Calculated properties

1. W in place of Hf at the 180° domain wall on (100) in polar orthorhombic (Pca21) HfO2, with the tetragonal pattern kept and the polar layers in register, charge +2, defect at (0, 0, 0) of the non-polar parent's cell, one defect per 51 Å² of wall: r2SCAN on r2SCAN+rVV10 geometries (remark: not checked against measurements; the fixed cell favours places midway through a step; uncorrected for its images' field, which can attract the wall) energy of attraction between the defect and the domain wall (negative if they repel) 0.110 eV
2. P dopant on the N sublattice at the (10-10)-plane 180° domain wall in wurtzite AlN, inversion domain boundary of zigzag IDB* type, charge state 0, wall area per defect 185 Å²: r2SCAN+rVV10 (remark: not checked against measurements) energy of attraction between the defect and the domain wall (negative if they repel) 0.040 eV, absolute domain-to-domain energy difference of the defect 0.000 eV